First-principles data

* VTiBiKO₆ (space group Pma2): r2SCAN, at 0 K, by one route spontaneous polarisation 128.9 μC/cm²
* Sn₂PbTeSe₂ (space group Pnma): r2SCAN+rVV10 density 6.86 g/cm³, cohesive energy 3.44 eV/atom
* Co₃Fe₂W₂Ti₃NaAs₆ (space group P3m1): r2SCAN magnetic moment 0.0 μB per atom
* Hf₁₉N₁₈ (space group R3̄): r2SCAN shear modulus 160 GPa, Young's modulus 401 GPa
* Pt₅Te₆ (space group P3̄1c): r2SCAN+D4 volume 23 Å³ per atom
* AlTaB₄ (space group P6/mmm): r2SCAN+rVV10 density 7.92 g/cm³, energy above competing phases 42 meV/atom, cohesive energy 6.61 eV/atom, states at Fermi level 0.11 per eV per atom
* copper dialuminide (space group Cmce): r2SCAN+rVV10 magnetic moment 0.0 μB per atom
* AlZn₃ (space group P6̄m2): r2SCAN magnetic moment 0.0 μB per atom
* AlTaOs₂ (space group Fm3̄m): r2SCAN shear modulus 163 GPa, Young's modulus 412 GPa
* Cd₃MgSi₄P₈ (space group Cc): HSEsol volume 21 Å³ per atom
* Zn₃Au₂ (space group I4/mmm): r2SCAN magnetic moment 0.0 μB per atom
* K4Pt3S5 (space group P63/mcm): r2SCAN magnetic moment 0.0 μB per atom
* ThSeS (space group F-43m), (211) surface: r2SCAN+rVV10 surface energy 0.8 J/m²
* Na3AgCu4O8 (space group P2/m): r2SCAN+U volume 11 Å³ per atom
* Ru₃Ti₂Sc (space group P3̄m1): r2SCAN density 8.20 g/cm³, energy above competing phases 15 meV/atom, cohesive energy 6.13 eV/atom, states at Fermi level 0.29 per eV per atom
* Tc₂Mo₃Si₃ (space group I4/m), spin-orbit: if heavy: r2SCAN logarithmic mean energy of the phonons that couple in r2SCAN, with any correction for spin-orbit coupling 17.1 meV, London penetration depth without defects in r2SCAN, with any correction for spin-orbit coupling 103 nm, coherence length without defects in r2SCAN, with any correction for spin-orbit coupling 8 nm, spread of the superconducting gap over the Fermi surface in r2SCAN, with any correction for spin-orbit coupling 36 %, product of λ and the phonons' mean square energy in r2SCAN, with any correction for spin-orbit coupling 497 meV²
* YHS (space group P6̄m2): HSE06 computed least direct gap 3.06 eV
* HfW2O8 (space group C2/m), (001) surface: r2SCAN surface energy 0.2 J/m²
* Ga₂Pd₆O₉ (space group F222): r2SCAN formation energy -0.9 eV per atom
* CoFe₃Ge₄ (space group R3), double counting: fixed, bands: r2scan, kelvin: 600: r2SCAN+DMFT at 600 K with a fixed double counting, paramagnetic, with an assumed rate for phonons resistivity at 600 K by DMFT 317 μΩ cm
* SnMgTl₂Te₄ (space group I4̄2m), temperature: 300: r2SCAN+rVV10 lattice thermal conductivity along c at 300 K by the Boltzmann equation in r2SCAN 0.55 W/(m K)
* HfPa (space group P4/mmm): r2SCAN density 14.25 g/cm³, energy above competing phases 142 meV/atom, cohesive energy 6.23 eV/atom, states at Fermi level 1.61 per eV per atom
* TiNb3O6 (space group R-3), temperature: 300: r2SCAN lattice thermal conductivity along c at 300 K by the Boltzmann equation in r2SCAN 13.49 W/(m K), ratio of the lattice thermal conductivity to the linear expansion at 300 K in r2SCAN 2.44 MW/m
* BeMg₄B₇ (space group P6̄m2): r2SCAN bulk modulus 135 GPa